Task: estimate the rev-vdW-DF2 result for the surface reaction Al(CH3CH(CH2)CH3)(ads) + H(ads) → Al(ads) + CH3CH(CH3)CH3(ads) on CoAl(110) with Al/Co termination (remark: this method puts whole depositions too far uphill).
Answer: reaction energy (each species adsorbed separately) 0.73 eV

Task: estimate the r2SCAN+rVV10 result for the reaction HfCl4 → HfCl3* + Cl* at a full inhibitor layer of (dimethylamino)trimethylsilane (bound by SiMe3(NMe2) + H* → SiC3H9* + C2H7N; 2.5 per nm²), less one molecule per cell, on amorphous HfO2 with 6.7 OH/nm² (1.19 nm² cell) (remark: not checked against measurements; in the adsorbed product the ligand only bridges to the surface; one patch of a glass that a learned potential made).
Answer: reaction energy (from the separated reactants to the adsorbed products) -2.22 eV

Task: estimate the rev-vdW-DF2 result for the reaction SiH3OCH(CH2N(CH3)2)(CH3)* → SiH2OCH(CH2N(CH3)2)(CH3)* + H* on Ni/Si-terminated NiSi(010) (axes b < a < c) (remark: not checked against measurements).
Answer: reaction energy (each species adsorbed separately) -0.78 eV

Task: estimate the optB88-vdW//r2SCAN+rVV10 result for the reaction HfCp(OMe)3 → C8H13HfO3* + H* (by C-H scission; HfCp(OMe)3 = (cyclopentadienyl)trimethoxohafnium) on pristine Mo(110) (1.12 nm² cell) (remark: not checked against measurements).
Answer: reaction energy (from the separated reactants to the adsorbed products) -3.11 eV

Q: What does r2SCAN+rVV10//rev-vdW-DF2 give for the bond scission of adsorbed CHCHCHCHCHC that gives CCHCHCHCHC* and H* on rhodium (111) (remark: not checked against measurements; the slab's lower magnetic state isn't used)?
A: The reaction energy (each species adsorbed separately) is -0.24 eV.

Q: What does r2SCAN+rVV10//rev-vdW-DF2 give for the reaction C2* → 2 C* on Ru(0001) precovered with 11.8 F per nm² (1.02 nm² cell) (remark: not checked against measurements; the layer rearranges into a higher form than its reference, and a lower one may exist)?
A: The reaction energy (each species adsorbed separately) is 0.06 eV.

Task: estimate the r2SCAN+rVV10//rev-vdW-DF2 result for the reaction RuCp2* → Ru(cyclo[CCHCHCHCH])(Cp)* + H* on Ru/Si-terminated CsCl-type RuSi(110) (remark: this method puts whole depositions too far uphill).
Answer: reaction energy (each species adsorbed separately) -0.97 eV

Task: estimate the HSE06-D3(BJ)//r2SCAN+rVV10 result for the reaction SiH2Cl* → SiH* + HCl(g) (elimination from an adsorbed fragment; the group's Cl leaves with one of its own H atoms) at two bonded surface atoms (Ge-SiH2Cl and Ge-H) on Si(110) with H termination away from the reaction site (1.25 nm² cell) (remark: not checked against measurements).
Answer: reaction energy (to the separated products) 2.91 eV, reaction energy (to the adsorbed products, before desorption) 2.60 eV and desorption energy of the gaseous product 0.31 eV

Task: estimate the r2SCAN+rVV10 result for the reaction [C4H9S]* + Hf(NMe2)4 → NMe2* + [C4H9S]Hf(NMe2)3 (Hf(NMe2)4 = tetrakis(dimethylamido)hafnium) at a full inhibitor layer of butanethiol (bound by BuSH → C4H9S* + ½ H2; 5.6 per nm²), less one molecule per cell, on pristine Cu(110) (1.08 nm² cell) (remark: not checked against measurements; a surface atom is drawn up, over an unknown barrier).
Answer: reaction energy (from the separated reactants to the separated products) 2.24 eV

Q: What does RPBE//rev-vdW-DF2 give for the elementary step RhI* → Rh* + I* on the (110) surface of RhAl with mixed Al/Rh termination (remark: this method puts whole depositions too far uphill)?
A: The reaction energy (each species adsorbed separately) is 0.05 eV.

Q: What does optB88-vdW//rev-vdW-DF2 give for *SiBr2I → *SiBr2 + *I on Mo3Si(110) (Si-terminated) (remark: not checked against measurements)?
A: The reaction energy (each species adsorbed separately) is 0.04 eV.

Task: estimate the rev-vdW-DF2//r2SCAN+rVV10 result for the ligand transfer O* + SF4 → O-SF3* + F*, which hands F to a top Ti atom (originally bonded to 5 O) on bare anatase TiO2(101) surface (1.55 nm² cell) (remark: not checked against measurements).
Answer: reaction energy (from the separated reactants to the product) -0.87 eV and reaction energy (from the separated reactants to the product, at the best site found) -0.95 eV

Q: What does ωB97M-V//r2SCAN+rVV10 give for the reaction N-H* + APTES → N-Si(OEt)2(C3H8N)* + EtOH (APTES = (3-aminopropyl)triethoxysilane) on amorphous Si3N4 with surface densities of 4.3 NH2 and 4.3 NH per nm² (1.16 nm² cell) (remark: not checked against measurements; its edge-sharing tetrahedra may be unusually reactive; one patch of a glass that a learned potential made; the slab has a lower form)?
A: The reaction energy (from the separated reactants to the adsorbed products) is -0.69 eV, the reaction energy (from the separated reactants to the separated products) is -0.02 eV, the reaction energy (from the separated reactants to the separated products, with the surface annealed) is -0.30 eV and the desorption energy of the gaseous product is 0.66 eV.

Task: estimate the optB88-vdW//rev-vdW-DF2 result for the reaction Al(N(CH3)2)(Me-amd)* → Al(N(CH3)2)* + Me-amd* on Al-terminated RuAl(100) (Me-amd: N,N'-dimethylacetamidinate) (remark: this method puts whole depositions too far uphill).
Answer: reaction energy (each species adsorbed separately) -0.17 eV

Task: estimate the r2SCAN+rVV10 result for the etch step *WOF3 + *F → WOF4(g) (the W is an adatom, and takes F from the terrace) on F-covered W(110) (0.9 F atoms per nm² on the terrace) (1.13 nm² cell) (remark: not checked against measurements).
Answer: reaction energy (to the separated products) 4.06 eV, reaction energy (to the adsorbed products, before desorption) 0.72 eV and desorption energy of the gaseous product 3.34 eV

Task: estimate the r2SCAN+rVV10//rev-vdW-DF2 result for SiH3CH2CHCH2 dissociation into CH2CHCH2 and SiH3 on the Si-terminated (011) surface of IrSi (lattice axes b < a < c) (remark: not checked against measurements; a pose with a barely broken bond is lower).
Answer: reaction energy (each species adsorbed separately) -1.68 eV

Task: estimate the optB88-vdW//rev-vdW-DF2 result for H* + Nb(CH3O)2* → CH3OH* + Nb(CH3O)* on Si-terminated NbSi2(10-12) (remark: this method puts whole depositions too far uphill).
Answer: reaction energy (each species adsorbed separately) 1.03 eV

Q: What does r2SCAN+rVV10//rev-vdW-DF2 give for Al(N(CH3)2)3Br* → Al(N(CH3)2)2Br* + N(CH3)2* on the Al-terminated Al3Ta(110) surface (remark: this method puts whole depositions too far uphill)?
A: The reaction energy (each species adsorbed separately) is -1.11 eV.

Task: estimate the HSE06-D3(BJ)//r2SCAN+rVV10 result for the reaction Si-H* + Ge2H6 → Si-GeH3* + GeH4 on silicon (100) surface, 2×1 dimer reconstruction, with one hydrogen atom on each dimer atom (1.18 nm² cell) (remark: not checked against measurements).
Answer: reaction energy (from the separated reactants to the separated products, with the product in its lowest form found) -0.26 eV

Q: What does optB88-vdW//r2SCAN+rVV10 give for the reaction O-H* + MoCp2H2 → O-MoH2(C5H5)* + CpH (MoCp2H2 = bis(cyclopentadienyl)dihydridomolybdenum) on amorphous SiO2 with 4.1 OH/nm² (1.45 nm² cell) (remark: not checked against measurements; one patch of a glass that a learned potential made; the reference surface relaxed to a lower form; the slab has a lower form)?
A: The reaction energy (from the separated reactants to the adsorbed products) is -0.78 eV, the reaction energy (from the separated reactants to the separated products) is 0.87 eV and the desorption energy of the gaseous product is 1.65 eV.

Q: What does RPBE//rev-vdW-DF2 give for the reaction Ti(HN(CH3)2)N* → TiN* + HN(CH3)2* on N/Ti-terminated TiN(100) (remark: this method puts whole depositions too far uphill)?
A: The reaction energy (each species adsorbed separately) is 0.66 eV.

Task: estimate the PBE0-D3(BJ) on r2SCAN+rVV10 geometries result for the reaction Si-F + H2 → Si-H + HF of one molecule with one Si-F bond in fluorinated silicate glass (SiOF) containing 7 at.% F (Si36F8O68 cell) (at one 1.58 Å bond picked for a low product, with the attacked Si bonded to 1 F and 3 O, and the leaving F to 1 Si) (remark: the same calculation in r2SCAN+rVV10 missed its lab check on reaction energies; the glass is a bond-switching model).
Answer: reaction energy (from the free gas and the empty glass, with the by-product removed to the gas, negative if favourable) 1.18 eV

Task: estimate the RPBE//rev-vdW-DF2 result for SiH2Cl(ads) → SiH2(ads) + Cl(ads) on Ni-terminated δ-Ni2Si(100) (axes b < a < c) (remark: not checked against measurements).
Answer: reaction energy (each species adsorbed separately) 0.29 eV

Q: What does RPBE//rev-vdW-DF2 give for the dissociation of adsorbed AlCl3F into adsorbed AlCl3 and F on the Al/Ir-terminated IrAl(110) surface (remark: this method puts whole depositions too far uphill)?
A: The reaction energy (each species adsorbed separately) is 0.20 eV.

Task: estimate the rev-vdW-DF2 result for the reaction Co(Cp)* + O* → Co* + cyclo[CH(O)CHCHCHCH]* on Co(0001) (remark: this method puts whole depositions too far uphill).
Answer: reaction energy (each species adsorbed separately) 1.25 eV

Q: What does rev-vdW-DF2 give for the reaction Sc(acac)2* + H* → Sc(acac)* + Hacac* on Sc/Si-terminated ScSi(010) (axes c < a < b) (Hacac: acetylacetone (enol), acac: acetylacetonate) (remark: this method puts whole depositions too far uphill; the program warned about an electronic state)?
A: The reaction energy (each species adsorbed separately) is 2.60 eV.

Task: estimate the PBE0-D3(BJ) on r2SCAN+rVV10 geometries result for the reaction B-O + HCl → B-Cl + H-O of one molecule with one B-O bond in BPSG dielectric containing three boron and two phosphorus atoms per 14 silicon atoms (represented by Si28B6P4O75) (lowest found in a search over such bonds) (remark: the same calculation in r2SCAN+rVV10 missed its lab check on reaction energies; the glass is a bond-switching model; the attacked bond doesn't fully break).
Answer: reaction energy (from the free gas and the empty glass, negative if favourable) -0.49 eV

Q: What does optB88-vdW//rev-vdW-DF2 give for the reaction TiI2* → TiI* + I* on Al-terminated Al3Ti(110) (remark: this method puts whole depositions too far uphill)?
A: The reaction energy (each species adsorbed separately) is 0.55 eV.

Q: What does optB88-vdW//r2SCAN+rVV10 give for the reaction aniline → NHPh* + H* (by N-H scission) on hydroxylated hexagonal La2O3(0001) (10.0 OH/nm²) (1.20 nm² cell) (remark: not checked against measurements; the product is barely a minimum; the slab has a lower form; the surface has many forms, and lower ones may exist)?
A: The reaction energy (from the separated reactants to the adsorbed products) is -0.71 eV.

Q: What does HSE06-D3(BJ)//r2SCAN+rVV10 give for the reaction SiH2Cl* → SiH2* + Cl* (decomposition of an adsorbed fragment; the group's Cl moves to a surface Ge atom that is bonded to its site, and its Si atom bonds to a surface Ge atom that is bonded to its site) at neighbouring atoms of two dimers in one row (Ge-SiH2Cl and Ge-Cl) on Ge(001)-(2×1), bare except at the reaction site (2.56 nm² cell) (remark: not checked against measurements)?
A: The reaction energy is 0.23 eV and the reaction energy (to the product, at the best site found) is 0.09 eV.

Q: What does rev-vdW-DF2 give for SiOC(CH3)(CHC(CH3)(O))_ad → acac_ad + Si_ad on iridium (211) (acac: acetylacetonate) (remark: not checked against measurements)?
A: The reaction energy (each species adsorbed separately) is 0.21 eV.

Task: estimate the HSE06-D3(BJ)//r2SCAN+rVV10 result for the reaction O-H* + O-Sn(NMe2)3* → (O)2Sn(NMe2)2* + HNMe2 (later ligand exchange; following O-H* + Sn(NMe2)4 → O-Sn(NMe2)3* + HNMe2; the grafted Sn is bonded to one O of the surface) on hydroxylated (111) surface of bixbyite-type In2O3, bearing 3.4 bridging OH groups per square nanometre (1.78 nm² cell) (remark: not checked against measurements).
Answer: reaction energy (to the separated products, at the best site found) 2.31 eV and reaction energy (to the adsorbed products, before desorption) 1.18 eV